{"formula": "Au4AgCu2Sn5", "sg": "P3m1", "case": "V_Au⁰ (site 2 of 4), 36-atom cell, μ_i = μ_i(pure element)", "xc": "HSE06", "remark": "doubtful: it includes the strain energy of another functional's geometry", "defect formation energy [eV]": 0.55}